Calculated properties

r2SCAN meta-GGA run on interstitial H in amorphous Ga-Sn-Zn oxide (Ga:Sn:Zn = 1:2:4), charge +1, as a hydroxyl whose O is bonded to Sn at 2.04 Å, Zn at 2.07 Å, Zn at 2.37 Å, with the next O 1.5 Å from H (remark: a learned potential made the glass; this method's wavenumbers just missed their lab check) finished: harmonic O–H stretch wavenumber = 2572 1/cm, r(O–H) = 1.027 Å, H Bader charge = 0.64 e
r2SCAN meta-GGA run on interstitial H in amorphous Sn-Zn oxide (Sn:Zn = 2:1), charge +1, as a hydroxyl whose O is bonded to Zn at 2.12 Å, Sn at 2.20 Å, Sn at 2.30 Å, with the next O 2.17 Å from H (remark: a learned potential made the glass; this method's wavenumbers just missed their lab check) finished: harmonic O–H stretch wavenumber = 3644 1/cm, r(O–H) = 0.972 Å, H Bader charge = 0.60 e
r2SCAN meta-GGA run on H interstitial in amorphous In-Y-O (In:Y = 5:1), charge -1, H bonded to an O whose neighbours are In at 2.13 Å, In at 2.16 Å, Y at 2.37 Å, next O at 1.53 Å from the H (remark: a learned potential made the glass; this method's wavenumbers just missed their lab check) finished: harmonic O–H stretch wavenumber = 2646 1/cm, r(O–H) = 1.018 Å, H Bader charge = 0.62 e